Simulation summary

When Rb2Li2PbO4 [C2/m] is calculated with r2SCAN, the average volume per atom is 14.4 Å³ per atom. We ran PBEsol on Sc4Zr [I4/m] and found that its DOS within ~0.2 eV of EF is 1.392 states/eV per atom, its modulus of rigidity (Hill average) is 30.86 GPa, its Young's modulus E in the Hill approximation is 79.43 GPa, its single-crystal elastic constant C11 is 96.49 GPa, its single-crystal elastic constant C12 is 42.05 GPa and its single-crystal elastic constant C13 is 48.39 GPa. When ordered Na1.5Li0.5SrO2 [Cm] (-1% biaxial strain in the (100) plane) is calculated with TASK, the calculated lowest direct bandgap is 5.381 eV. We ran r2SCAN on Ag4Zn2Al [I4/mmm] and found that its E_f is 0.02 eV per atom.